Calculated properties

Compound & Space group & System & Theory & Average bond length from Co to its 4 closest atoms [Å] & Average bond length from Ni to its 4 closest atoms [Å] \\
\hline
NiCoMn$_2$Si$_2$ & P2$_1$/c & 2 + 2 superlattice & PBEsol & 2.237 & 2.247 \\